Simulation summary

We ran HSE06 on ordered Ge₀.₅Si₀.₅C [R3m, no. 160] and found that its D(E) averaged from about 0.2 eV below to about 0.2 eV above E_F is 0.138 states/eV per atom. When tetragonal yttrium dicarbide [I4/mmm, no. 139] (under uniaxial strain of +2% in the [110] direction, other dimensions fixed) is calculated with PBEsol+SOC, the D(E) averaged from about 0.2 eV below to about 0.2 eV above E_F is 0.251 states/eV per atom, the mean Fermi speed is 9.378 10⁵ m/s, the elastic strain energy is 3.565 meV per atom and the stress along the uniaxial loading direction (positive for tension) is 4.157 GPa. When Mn₂FePb₃ [Cmmm, no. 65] is calculated with r2SCAN, the D(E) averaged from about 0.2 eV below to about 0.2 eV above E_F is 0.435 states/eV per atom, the DOS spin polarization near E_F is -2.03 % and the max. atomic spin moment m_s is 3.919 μB. When Sr2Pd2Ag [C2/c] is calculated with PBEsol+U, the D(E) averaged from about 0.2 eV below to about 0.2 eV above E_F is 0.327 states/eV per atom. When MoMn2Ga [Fm-3m] is calculated with AM05, the D(E) averaged from about 0.2 eV below to about 0.2 eV above E_F is 0.846 states/eV per atom, the mean Fermi speed is 2.203 10⁵ m/s, the DOS spin polarization near E_F is -69.35 % and the max. atomic spin moment m_s is 0.598 μB. We ran r²SCAN+rVV10 on MnAlB [Cmmm, no. 65] (keeping the MnGaB lattice) and found that its D(E) averaged from about 0.2 eV below to about 0.2 eV above E_F is 0.371 states/eV per atom. We ran HSE06 on Mo₃IrN [Pm3̄m, no. 221] and found that its D(E) averaged from about 0.2 eV below to about 0.2 eV above E_F is 0.638 states/eV per atom. When Zr₂MnFeIr₂Al₂ [P4̄m2, no. 115] is calculated with LDA, the D(E) averaged from about 0.2 eV below to about 0.2 eV above E_F is 0.712 states/eV per atom, the DOS spin polarization near E_F is -69.34 % and the max. atomic spin moment m_s is 0.829 μB. We ran r2SCAN on Ti5Ge [P-62m] and found that its D(E) averaged from about 0.2 eV below to about 0.2 eV above E_F is 1.073 states/eV per atom. We ran WC on TiNi₅Cu₂ [I4/mmm, no. 139] (+1.6% (001) biaxial strain) (remark: doubtful: the average over energy may be far from the value at the Fermi level itself, and can even change the other way) and found that its D(E) averaged from about 0.2 eV below to about 0.2 eV above E_F is 0.673 states/eV per atom. When PtIn₂SnO₆ [R3, no. 146] is calculated with PBEsol, the D(E) averaged from about 0.2 eV below to about 0.2 eV above E_F is 0.180 states/eV per atom. We ran PBEsol on Ti₂MnFeIr₂Al₂ [P4̄m2, no. 115] and found that its D(E) averaged from about 0.2 eV below to about 0.2 eV above E_F is 0.569 states/eV per atom, its DOS spin polarization near E_F is -79.26 %, its max. atomic spin moment m_s is 0.952 μB, its magnetocrystalline anisotropy energy (positive for an easy axis) is -0.031 meV per atom, its magnetocrystalline anisotropy energy density (positive for an easy axis) is -0.375 MJ/m³ and its orbital magnetic moment μ_L of the most magnetic species is 0.066 μB. We ran mBEEF on WRu2Pt [Amm2] (-1% biaxial strain in the (001) plane) and found that its D(E) averaged from about 0.2 eV below to about 0.2 eV above E_F is 0.635 states/eV per atom, its elastic strain energy is 4.950 meV per atom and its mean in-plane normal stress in the tension-positive convention is -5.477 GPa. We ran PBEsol on Ag₅Pd₃ [Amm2, no. 38] and found that its D(E) averaged from about 0.2 eV below to about 0.2 eV above E_F is 0.421 states/eV per atom. We ran PBEsol on Pb2HfNbO6 [Fm-3m] and found that its D(E) averaged from about 0.2 eV below to about 0.2 eV above E_F is 0.414 states/eV per atom and its structural energy difference relative to the P4/mmm form is 0.05 meV per atom. We ran LDA on B2 CoGa [Pm3̄m, no. 221] (uniaxial strain ∥ [001]: +1.2%) and found that its D(E) averaged from about 0.2 eV below to about 0.2 eV above E_F is 0.654 states/eV per atom, its mean Fermi speed is 2.811 10⁵ m/s, its elastic strain energy is 0.089 meV per atom and its stress along the uniaxial loading direction (positive for tension) is 0.484 GPa. We ran r2SCAN on TiCoAl [P6̄2m, no. 189] and found that its D(E) averaged from about 0.2 eV below to about 0.2 eV above E_F is 0.527 states/eV per atom, its DOS spin polarization near E_F is 5.74 % and its max. atomic spin moment m_s is 0.533 μB. When UNi₄Al [F4̄3m, no. 216] is calculated with PBEsol, the D(E) averaged from about 0.2 eV below to about 0.2 eV above E_F is 1.404 states/eV per atom. We ran LAK on Mn₄NiGa₅ [P4/mmm, no. 123] and found that its D(E) averaged from about 0.2 eV below to about 0.2 eV above E_F is 0.530 states/eV per atom, its DOS spin polarization near E_F is -6.24 % and its max. atomic spin moment m_s is 3.361 μB. We ran r²SCAN+SOC on Nb6CuAsP [P-6] (-1.2% biaxial strain in the (0001) plane) and found that its D(E) averaged from about 0.2 eV below to about 0.2 eV above E_F is 0.820 states/eV per atom, its elastic strain energy is 3.537 meV per atom and its mean in-plane normal stress in the tension-positive convention is -2.949 GPa. We ran r2SCAN on RuCoSi [P4/nmm, no. 129] (-3% (001) biaxial strain) and found that its D(E) averaged from about 0.2 eV below to about 0.2 eV above E_F is 0.762 states/eV per atom, its DOS spin polarization near E_F is -16.57 % and its max. atomic spin moment m_s is 1.134 μB. When MgFe₃O₄ [Pm3̄m, no. 221] (moments aligned in the same direction) is calculated with r2SCAN, the D(E) averaged from about 0.2 eV below to about 0.2 eV above E_F is 0.666 states/eV per atom, the DOS spin polarization near E_F is -99.99 % and the max. atomic spin moment m_s is 3.592 μB. We ran r2SCAN on Ti₂Pd₃NiGe₃ [Amm2, no. 38] (+3% biaxial strain in (001), no Poisson relaxation) and found that its D(E) averaged from about 0.2 eV below to about 0.2 eV above E_F is 0.910 states/eV per atom, its elastic strain energy is 26.86 meV per atom and its mean in-plane normal stress in the tension-positive convention is 8.955 GPa. When WRu [Pmma, no. 51] is calculated with HSE06, the D(E) averaged from about 0.2 eV below to about 0.2 eV above E_F is 0.776 states/eV per atom and the mean Fermi speed is 4.487 10⁵ m/s.